First-principles data

Mg3ZnO4 (space group Pmmm), -1% uniaxial strain along [100] by GGA-PBEsol → longest distance from Zn to its first shell of neighbours 2.129 Å, mean transverse strain 0.219 %
monoclinic SnZnO₂ (space group #6), under 12 GPa pressure by r2SCAN+D3(BJ) → longest distance from Zn to its first shell of neighbours 2.066 Å, change in volume -13.19 %
monoclinic NiZnGa₄ (space group #12), -1.5% (001) biaxial strain by GGA-PBEsol → longest distance from Zn to its first shell of neighbours 2.675 Å, strain normal to the (001) plane 1.471 %
monoclinic MgCd₄Zn₃O₈ (space group #6), +2.4% uniaxial strain parallel to [001] by r2SCAN meta-GGA → longest distance from Zn to its first shell of neighbours 2.004 Å, mean transverse strain -0.956 %
monoclinic MgZnW₂O₈ (space group #3), +1.2% uniaxial strain parallel to [001] by GGA-PBEsol → longest distance from Zn to its first shell of neighbours 2.179 Å, mean transverse strain -0.376 %
triclinic Mg₂Zn₂S₂SeTe (space group #1) by GGA-PBE → longest distance from Zn to its first shell of neighbours 2.645 Å
monoclinic CaMgZn₄As₄ (space group #10), -1.2% (001) biaxial strain by GGA-PBEsol → longest distance from Zn to its first shell of neighbours 2.915 Å, strain normal to the (001) plane 0.780 %
orthorhombic LaZnSn (space group #46), +0.8% uniaxial strain parallel to [010] by GGA-PBEsol → longest distance from Zn to its first shell of neighbours 2.709 Å